formula & symmetry & case & method & result \\
\hline
Na2PuF8 & I4/mmm & - & r²SCAN & conduction-band effective mass 33.00 m_0 \\
KTbTe$_4$ & P4/nbm & - & r2SCAN+rVV10 shifted to the HSE06 gap & ordinary index n$_o$ at 589 nm (E ⊥ c) 4.91; index of refraction along c at a wavelength of 589 nm 2.60 \\
K$_2$Cu$_2$MnCl$_6$ & C2/m & - & r2SCAN+U+rVV10 & spacing between the uppermost valence band and the next one of like spin 0.01 eV \\
Zr$_2$NbGe & P4/mmm & - & r²SCAN & CIELAB lightness L* 78; CIELAB a* (+ red, − green) -1; b* -1; CIE 1976 a,b chroma 1 \\
Ba$_4$SrCa & P2/m & - & r²SCAN & g(E$_F$) 1.02 per eV per atom \\
Rb$_3$CeSc$_2$Se$_6$ & C2/m & - & r2SCAN+rVV10 & number of 4p electrons per rubidium atom in filled states 6.0; occupied Rb 4p band center relative to the valence band maximum -12.06 eV; number of 5d electrons per cerium atom in filled states 1.8; number of 4f electrons per cerium atom in filled states 1.2; occupied Ce 4f band center relative to the valence band maximum -0.23 eV; number of 3d electrons per scandium atom in filled states 1.5 \\
Pb$_3$(XeF$_2$)$_{11}$(PF$_6$)$_6$ & C2/m & - & r2SCAN+rVV10 & m$_e$* along b 1.2 m_0; electron effective mass along a 1.2 m_0; conduction-band effective mass normal to the (001) plane 2.6 m_0 \\
Sc4SnC2Te & P-6m2 & 119Sn Mössbauer spectrum & r²SCAN & Sn IS vs. CaSnO$_3$ or SnO$_2$ 2.22 mm/s; Sn quadrupole splitting 3.07 mm/s; principal component of the electric field gradient at the tin site -37.0 ×10²¹ V/m²; η of the EFG at Sn 0.00 \\